With DFT (r2SCAN), we obtain for a random alloy of Co2Mn0.75Zr0.25Sn in Fm-3m a mean nearest neighbour distances (Co–Mn) of 2.60 Å and a mean nearest neighbour distances (Co–Zr) of 2.64 Å. Calculations on the Heusler MnNi2Sb (110) surface in Fm-3m (MnNi2Sb termination above MnNi2Sb) with DFT (r2SCAN) yield a tensile surface stress averaged over directions of 2.8 N/m. Calculations on a tin–oxygen divacancy in rutile O2Sn in P42/mnm with hybrid DFT (HSE06) (remark: v_O–v_Sn(+2) can rearrange into a lower defect; the host may rearrange around v_O–v_Sn(+2); a lower state of v_O–v_Sn(+2) may be missing; v_O–v_Sn can rearrange into a lower defect; v_Sn(0) can rearrange into a lower defect; the host may rearrange around v_Sn(0); v_Sn can rearrange into a lower defect) yield a binding energy (positive if they attract) (Fermi level at the valence band's top) of 2.17 eV. With hybrid DFT (HSE06), we obtain for a vacancy of C next to a vacancy of Si in 3C-SiC in F-43m (remark: v_Si(+1) can rearrange into a lower defect; v_Si can rearrange into a lower defect) a binding energy (positive if they attract) (Fermi level at the valence band's top) of 1.78 eV.